DFT results

- MoRu (space group #221): PET-OMat-S (machine-learned potential) cell volume per atom 15 Å3/atom
- Ge₂BiSbSe₅ (space group #8): PET-MAD-S 1.6 (machine-learned potential) formation energy -0.2 eV atom⁻¹
- InGaSe₂ (space group #156): r2SCAN+rVV10 computed largest energy gap near the Fermi level 0.905 eV, computed gap between the highest occupied and lowest unoccupied levels 0.905 eV
- MgGeN2 (space group P3m1), (11-20) surface, 6.4 Å film: DFT (PBEsol) E_vac − E_CBM 4.0 eV
- Ag5CuSn2 (space group Pmm2), Ge substituting for Sn (site 1 of 2), 12.5% Ge: DFT (PBEsol) a-axis lattice constant 4.665 Å, unit cell dimension b 5.838 Å, c 5.091 Å, doped-site bond distance d_avg, averaged over the 12 nearest neighbours 2.880 Å, lattice volume change on a per-atom basis -0.895 %
- hawleyite (CdS), (110) face, thickness t = 6.2 Å: DFT (PBEsol) nearest-neighbor distance averaged over all atoms 2.466 Å, film thickness (nucleus to nucleus) 4.393 Å, shortest interatomic distance d_min 2.443 Å
- W₃Ge₂Si₄ (010) (space group #12), thickness t = 9.1 Å: DFT-LDA nearest-neighbor distance averaged over all atoms 2.514 Å, film thickness (nucleus to nucleus) 7.255 Å, shortest interatomic distance d_min 2.480 Å
- B1 AgCl (001), thickness t = 8.2 Å: DFT (PBEsol) valence band maximum below the vacuum level 5.4 eV [experiment: AgCl (Fm-3m): ionisation energy 6 eV (photoemission threshold)]
- LiF: DFT (PBEsol) a-axis lattice constant 4.003 Å [experiment: a = 4.02 Å (sodium chloride structure, 298 K)]
- AgInCuSn (100) (space group #31), thickness t = 6.2 Å: r2SCAN+rVV10 WF 4.2 eV
- D023 ZrAl₃, neutral Al antisite on the Zr site (Al(Zr)), 40-atom host supercell: r2SCAN meta-GGA mean outward NN displacement Δr around the defect -0.031 Å, maximum host-atom displacement 0.077 Å
- InGaAsSb (space group #25), Zn replacing Ga (Zn(Ga)), 1 in every 8 substituted: r2SCAN meta-GGA a-axis lattice constant 4.287 Å, unit cell dimension b 4.327 Å, c 6.158 Å, doped-site bond distance d_avg, averaged over the 4 nearest neighbours 2.564 Å, lattice volume change on a per-atom basis -0.468 %
- Co₄Cu₃ (space group #156), Ni replacing Cu (Ni(Cu)) (site 5 of 6), doped with 16.7% nickel: DFT (PBEsol) a-axis lattice constant 2.467 Å, doped-site bond distance d_avg, averaged over the 12 nearest neighbours 2.471 Å, lattice volume change on a per-atom basis -0.612 %
- RuCoSi₄ (space group #12): MACE-MPA-0 (machine-learned potential) (remark: without LO-TO splitting) highest-frequency Γ mode without LO–TO splitting 359 1/cm
- T′-La2CuO4 (space group I4/mmm), (100) surface, 4.0 Å film: DFT (PBEsol) mean density of states in a window of roughly ±0.2 eV centred on EF 0.211 states/eV per atom
- CuBi₂ (space group #140): DFT (PBEsol) cell volume per atom 23 Å3/atom
- KScHfSnO6 (space group Pm): DFT (PBE) average distance from Sn to its 5 nearest neighbors 2.038 Å, average distance from Hf to its 5 nearest neighbors 2.022 Å
- Cr₃MnGaAl (110) (space group #99), thickness t = 6.1 Å: DFT (PBEsol) (remark: doubtful) mean density of states in a window of roughly ±0.2 eV centred on EF 0.748 states/eV per atom
- TaMoS2Te2 (space group P-6m2), W substituting for Mo, 1 in 4: DFT (PBE) (remark: doubtful: it includes the strain energy of another functional's geometry) energy of substitution 0.0 eV
- Sn4As3 (space group R-3m): DFT (PBE) formation energy -0.1 eV atom⁻¹
- ScInO₃ (space group #148), Sn replacing In (Sn(In)) (site 2 of 2), doped with 12.5% tin: r2SCAN meta-GGA a-axis lattice constant 5.489 Å, c 15.24 Å, doped-site bond distance d_avg, averaged over the 6 nearest neighbours 2.152 Å, lattice volume change on a per-atom basis 0.792 %
- Cs₂InAlCl₆ (space group #225): SevenNet-0+D3(BJ) (machine-learned potential) formation energy -1.8 eV atom⁻¹
- MgCd₃Te₄ (112̄0) (space group #160), thickness t = 11.5 Å: DFT (PBEsol) surface energy 0.3 J/m²
- Ni₂CuAl₃ (010) (space group #65), thickness t = 12.3 Å: DFT (PBEsol) nearest-neighbor distance averaged over all atoms 2.463 Å, film thickness (nucleus to nucleus) 10.54 Å, shortest interatomic distance d_min 2.405 Å
- SnGeO₄ (010) (space group #65), thickness t = 9.8 Å: SevenNet-0 (machine-learned potential) surface energy 1.0 J/m²
- CaGa (space group #63): MS2 mean density of states in a window of roughly ±0.4 eV centred on EF 0.459 states/eV per atom
- PdNiGe₂ (space group #31): PW91 mean density of states in a window of roughly ±0.2 eV centred on EF 0.332 states/eV per atom
- InGa₂AlO₆ (space group #146), Hg replacing In (Hg(In)), 1 in every 4 substituted: RPBE total spin moment per cell 1 μB, maximum local spin moment 0.127 μB
- HgZnSeTe (space group #160), Cu replacing Hg (Cu(Hg)), 1 in every 7 substituted: r2SCAN meta-GGA a-axis lattice constant 4.308 Å, c 21.02 Å, doped-site bond distance d_avg, averaged over the 4 nearest neighbours 2.464 Å, lattice volume change on a per-atom basis -2.794 %
- ScTaO₄ (space group #7), Nb replacing Ta (Nb(Ta)), 1 in every 4 substituted: DFT (PBEsol) computed largest energy gap near the Fermi level 2.803 eV, computed gap between the highest occupied and lowest unoccupied levels 2.803 eV
- Cd₂In₃AlO₈ (space group #166): MACE-MPA-0 (machine-learned potential) cell volume per atom 13 Å3/atom
- FeMoSi₂ (100) (space group #4), thickness t = 9.3 Å: DFT (PBEsol) computed bandgap 0.0 eV